Calculated properties

When Nb4Zn3 (space group P6/mmm) is calculated with DFT (LDA), the bulk modulus is 189 GPa.
When Cd4MnSe4Te (space group I-4) is calculated with hybrid DFT (HSE06), the bulk modulus is 48 GPa.
We ran DFT (r2SCAN) on Cu3FS3Te (space group R3m) and found that its bulk modulus is 68 GPa.
We ran DFT-PBEsol on Cu6Si (space group P4/mmm) and found that its bulk modulus is 148 GPa.